Calculated properties

Q: What does LDA give for the (001) surface plane of barium orthogermanate (I4/mmm, #139) (film thickness 12.9 Å) (remark: doubtful: it includes the strain energy of another functional's geometry)?
A: The surface energy is 0.47 J m⁻².

Q: What does SevenNet-l3i5 (machine-learned potential) give for RhNiAl (Fmmm)?
A: The atomic volume is 15.5 A^3/atom.

Task: estimate the MACE-MPA-0 (machine-learned potential) result for the (001) surface plane of BaNiSi (Cmce, #64) (film thickness 3.8 Å).
Answer: surface energy 0.99 J m⁻²

Task: estimate the rMS-RPBEl result for the point defect Rh_Co in cubic Laves phase NbCo2 (1 out of 16).
Answer: energy of substitution -0.15 eV

Q: What does PET-OMAD-S (machine-learned potential) give for Ag7Zn2Ga2 (Imm2, #44) (remark: doubtful: it relaxed to a cell whose proportions differ from the given one's by over 8%; without LO-TO splitting)?
A: The highest Γ-point phonon frequency is 191 1/cm.

Q: What does r²SCAN give for a neutral Al vacancy (site 1 of 4) in ScAlN2 (Pm) (32-atom cell) (remark: doubtful)?
A: The calculated widest band gap in the vicinity of the Fermi level is 1.529 eV and the calculated HOMO-LUMO energy gap ΔE_HL is 0.758 eV.

Task: estimate the LDA result for the (100) surface plane of ordered CdSe0.5Te0.5 (P4/nmm, #129) (film thickness 4.2 Å) (remark: doubtful: it includes the strain energy of another functional's geometry).
Answer: surface energy 0.50 J m⁻²

Task: estimate the MACE-MPA-0 (machine-learned potential) result for TiCoGa2 (Cmcm, #63).
Answer: atomic volume 14.1 A^3/atom

Task: estimate the r²SCAN result for Fe4Ge (I4/m) (remark: doubtful: it includes the strain energy of another functional's geometry).
Answer: E_f -0.01 eV/atom

Task: estimate the GGA-PBEsol result for Sc2Ni3Zn (P6_3/mmc, #194).
Answer: E_f -0.52 eV/atom

Task: estimate the r²SCAN result for AuSn4Sb (C2/c, #15).
Answer: calculated bandgap 0.00 eV

Task: estimate the SevenNet-l3i5 (machine-learned potential) result for AuBi2Sb (R-3m, #166).
Answer: E_f -0.02 eV/atom

Q: What does LDA give for the (001) surface plane of La3GeS2 (Immm, #71) (film thickness 12.5 Å)?
A: The WF is 2.61 eV.

Task: estimate the HSE12s result for the (11-20) surface of CoPd (P-6m2) (4.0 Å film) (remark: doubtful: the cells may be in different spin or electronic states, so their differences needn't come from the stated change).
Answer: density of states within about 0.2 eV of the Fermi energy 0.178 states/eV per atom and spin polarisation of the electronic states near the Fermi level 6.27 %

Q: What does r2SCAN+SOC give for the neutral point defect H_i in Nb2CN (P3m1, #156) (32-atom simulation cell, with respect to the elemental phases)?
A: The E_form is 1.65 eV.

Q: What does TM give for Al3BN2P2 (P-4m2, #115)?
A: The calculated widest band gap in the vicinity of the Fermi level is 0.373 eV and the calculated HOMO-LUMO energy gap ΔE_HL is 0.373 eV.

Task: estimate the r²SCAN result for a slab model of the (001) surface of MgRuO4 (~10 Å thick, indexed on the ordered crystal's axes, outermost O replaced by S) (remark: doubtful: the cells may be in different spin or electronic states, so their differences needn't come from the stated change).
Answer: density of states within about 0.2 eV of the Fermi energy 0.176 states/eV per atom

Q: What does r²SCAN give for the point defect B_Si (site 1 of 3) in ordered Sn0.4Si0.6 (I-4m2, #119) (B doping level: 16.7%)?
A: The a is 4.008 Å, the lattice constant c is 29.48 Å, the ⟨d_NN⟩ (dopant site, 4-fold coordination) is 2.276 Å and the change in cell volume per atom is -7.717 %.

Task: estimate the GAM result for Zn substituting for Ni in Ni3CuS8 (R-3) (1 in 6) (remark: doubtful).
Answer: spin polarisation of the electronic states near the Fermi level -12.20 %, M_tot per cell 3.454 Bohr magnetons and largest on-site spin moment 0.798 Bohr magnetons

Task: estimate the r²SCAN result for Sr2MgTeO6 (C2/m, #12).
Answer: a 9.693 Å, lattice parameter b 5.596 Å and lattice constant c 5.630 Å

Q: What does HSEsol give for the (11-20) surface of CuPt-ordered Ga2PAs (R3m) (5.9 Å film)?
A: The VBM depth below vacuum is 5.67 eV.

Q: What does SOGGA give for the (110) surface of RuIr2NiAl4 (P4mm) (4.2 Å film)?
A: The WF is 4.91 eV.

Q: What does r²SCAN give for the neutral point defect V_Sc in ScMo5 (Cmmm, #65) (calculated in a cell of 36 atoms)?
A: The average outward movement of the atoms coordinating the defect site is -0.051 Å and the maximum change in position of a host atom is 0.085 Å.

Q: What does r²SCAN give for PbGe3O8 (P2)?
A: The E_f is -1.56 eV/atom.

Task: estimate the vdW-DF3-opt1 result for the neutral point defect H_i in WTiSn2S8 (C2/m, #12) (calculated in a cell of 24 atoms).
Answer: density of states within about 0.4 eV of the Fermi energy 0.390 states/eV per atom

Q: What does GAM give for a (11-20) film of BaLaPd2Ga2 (about 9 Å thick)?
A: The WF is 2.95 eV.

Q: What does MGGAC give for VMo2 (C2/m, #12)?
A: The calculated bandgap is 0.00 eV.

Task: estimate the r²SCAN result for Y2PtSi3 (Fmmm, #69).
Answer: density of states within about 0.4 eV of the Fermi energy 0.332 states/eV per atom

Task: estimate the GGA-PBEsol result for the (110) surface plane of ordered Ta0.1Nb0.9 (P4/mmm, #123) (film thickness 4.6 Å).
Answer: calculated bandgap 0.00 eV

Task: estimate the PET-OMat-S (machine-learned potential) result for the (11-20) surface of LaFeO3 (R-3c) (8.2 Å film).
Answer: surface energy 0.86 J m⁻²

Task: estimate the GGA-PBEsol result for MgCdHgS3 (Imm2).
Answer: E_f -0.75 eV/atom

Q: What does r²SCAN give for a neutral C vacancy in Sc8C3N (R-3m) (24-atom cell)?
A: The density of states within about 0.4 eV of the Fermi energy is 0.714 states/eV per atom.